DFT results

Crystal	Case	Method	Remark	Spin-up channel area-specific resistance [fΩ m²]	Spin-down specific resistance [fΩ m²]
CsCl-type NiAl(110)/27.6 O atoms per nm²/CsCl-type NiAl(110) junction	listed from the bottom up, close-packed rows parallel	LDA + Landauer transport	the same calculation in r2SCAN missed its lab check on sharp joins of pure metals; an idealized interface; tunneling, so only an order of magnitude; its magnetic state is unsure; a lower structure may exist	242	242
Ru solute at the Cu Σ5(310)[001] STGB (fcc)	substituting for Cu, 2.47 solute atoms per nm²	PBEsol + Landauer transport	the same calculation in r2SCAN missed its lab check on pure metals' clean boundaries; what a magnetic solute adds depends strongly on the functional; the functionals differ on the solute's moment; may not be converged; its magnetic state is unsure	0.891	0.891
Mn at the (10-12)[1-210] symmetric tilt grain boundary in hcp Ru	substituting for Ru, 2.92 solute atoms per nm²	LDA + Landauer transport	the same calculation in r2SCAN missed its lab check on pure metals' clean boundaries; what a magnetic solute adds depends strongly on the functional; the functionals differ on the solute's moment; may not be converged; its magnetic state is unsure	1.03	1.03
Ni solute at the Rh Σ5(210)[001] STGB (fcc)	substituting for Rh, 6.19 solute atoms per nm²	LDA + Landauer transport	the same calculation in r2SCAN missed its lab check on pure metals' clean boundaries; the solute changed the boundary's structure; what a magnetic solute adds depends strongly on the functional; the functionals differ on the solute's moment; may not be converged; its magnetic state is unsure	0.807	0.807